Simulation summary

r²SCAN+rVV10 predicts that an Al atom (in AlClH2N; bonded to N and Cl, and to 2 N of the surface) of the adsorbed product of the step N-AlMeCl* + NH3 → N-AlCl(NH2)* + CH4 (earlier: AlMe2Cl monomer binds at N-H and loses Me as CH4) on AlN(10-10), with one NH2 on each top Al and one H on each top N (coverage 1.08 per nm²) (remark: the product may have lower forms) has an aluminum–nitrogen bond length of 1.81 Å, an aluminum–chlorine bond length of 2.19 Å, a shortest Al(adsorbate)–N(surface) bond length of 1.89 Å, a longest Al–N(surf) bond length of 1.92 Å and a height above the topmost non-hydrogen atom of the adsorbate-free surface of 0.1 Å. r2SCAN predicts that Al on Si's site next to Si on N's site in beta-Si3N4 [P63/m] (charge +4, Cs symmetry) has a defect bond length d_Al-N (shortest) of 1.818 Å and a net spin magnetic moment of 0 Bohr magnetons.